Within PBEsol, α-MgH2 (space group P42/mnm) (+1% uniaxial strain along [110], other dimensions held) is found to have a strain energy per atom of 0.269 meV atom⁻¹.

rock-salt BaTe (space group Fm-3m) (at 3 GPa) was studied in PBEsol, where its G$_{H}$ equals 20.14 GPa, its polycrystalline Young's modulus (Hill) equals 52.57 GPa, its C11 equals 112.5 GPa, its C12 equals 11.24 GPa and its C44 equals 9.63 GPa.

Within PBEsol, Heusler TiRu$_{2}$Al (space group #225) is found to have a density of 8.408 g/cm3, a mean nearest-neighbour distance of 2.609 Å, a unit cell dimension a of 6.026 Å and an average distance from the Ti site to its 8 nearest neighbors of 2.609 Å.

rhombohedral TiCrC$_{2}$ (space group #166) was studied in PET-OMat-S (machine-learned potential) (remark: without LO-TO splitting), where its highest Γ-point phonon frequency equals 690 cm⁻¹.